formula  space group  case  method  density of states within about 0.2 eV of the Fermi energy [states/eV per atom]
Ti2Ta2Ru  No. 139  in the Ti2Mo2Ru lattice  HSE06 hybrid DFT  0.891